Calculated properties

PET-MAD-S 1.6 (machine-learned potential) run on Ba2ZrSnO6 (P4/mmm), +3% [001] uniaxial strain, lateral dimensions fixed finished: energy relative to the unstrained cell = 11.27 meV/atom, uniaxial stress, positive in tension = 7.872 GPa
MACE-MPA-0 (machine-learned potential) run on InGa3N3Sb (Pmm2), under uniaxial strain of +0.8% in the [100] direction finished: energy relative to the unstrained cell = 0.389 meV/atom, uniaxial stress, positive in tension = 0.954 GPa
PET-OMat-S (machine-learned potential) run on Cu2WS4, 2D form, under an in-plane biaxial strain of +1% finished: energy relative to the unstrained cell = 1.526 meV/atom, mean in-plane stress, positive in tension = 0.564 N/m
MACE-MPA-0 (machine-learned potential) run on MnFe3Pt2Pd2 (Pmmm), under uniaxial strain of +2.4% in the [100] direction finished: energy relative to the unstrained cell = 3.169 meV/atom, uniaxial stress, positive in tension = 3.091 GPa
PET-OMat-S+D3(BJ) (machine-learned potential) run on B-Ta2O5 (C2/c), [001], [010] shear strain component = +6.75% finished: energy relative to the unstrained cell = 23.27 meV/atom, shear stress = 8.921 GPa
DFT-PBE run on ordered Ge0.25Si0.75O2 (Immm), ε_biax = +1.5% in the (001) plane, all other strains zero finished: energy relative to the unstrained cell = 8.695 meV/atom, mean in-plane stress, positive in tension = 10.38 GPa
SevenNet-0 (machine-learned potential) run on stannite Cu2HgGeS4, (001) plane strained biaxially by -1% finished: energy relative to the unstrained cell = 0.906 meV/atom, mean in-plane stress, positive in tension = -0.706 GPa
PET-OMAD-S (machine-learned potential) run on cubic Laves phase ZrMo2, under uniaxial strain of -0.8% in the [110] direction finished: energy relative to the unstrained cell = 0.443 meV/atom, uniaxial stress, positive in tension = -0.979 GPa
PBE+D4 run on ordered AlP0.5As0.5 (R3m), under uniaxial strain of +1.5% in the [11-20] direction finished: energy relative to the unstrained cell = 1.748 meV/atom, uniaxial stress, positive in tension = 1.728 GPa
DFT-PBEsol run on LuGa2AlS6 (R3), (0001) plane strained biaxially by +4.5% (remark: doubtful) finished: energy relative to the unstrained cell = 37.66 meV/atom
DFT (LDA) run on PbSnSSe (Pmm2), (001) plane strained biaxially by -2.25% finished: energy relative to the unstrained cell = 9.337 meV/atom, mean in-plane stress, positive in tension = -2.649 GPa
PET-OMat-S (machine-learned potential) run on ordered W0.375Mo0.625N (C2/m), +2% [001] uniaxial strain, lateral dimensions fixed finished: energy relative to the unstrained cell = 6.824 meV/atom, uniaxial stress, positive in tension = 10.31 GPa
SevenNet-l3i5 (machine-learned potential) run on RuCo2Ni2Si10 (R-3m), (0001) plane strained biaxially by -1% finished: energy relative to the unstrained cell = 1.242 meV/atom, mean in-plane stress, positive in tension = -1.450 GPa
DFT-r2SCAN run on Ba2LaNbO6 (C2/m), (010) plane strained biaxially by -1.6% finished: energy relative to the unstrained cell = 6.291 meV/atom, mean in-plane stress, positive in tension = -3.982 GPa
PET-MAD-S 1.6 (machine-learned potential) run on Cd2SnGeO6 (R3), (0001) plane strained biaxially by -0.5% finished: energy relative to the unstrained cell = 0.705 meV/atom, mean in-plane stress, positive in tension = -1.987 GPa
PET-OMat-S+D3(BJ) (machine-learned potential) run on SrCu2B2O6 (I4/mcm), +3% biaxial strain in the (100) plane, other dimensions held (remark: not the ground state) finished: energy relative to the unstrained cell = 12.42 meV/atom, mean in-plane stress, positive in tension = 4.998 GPa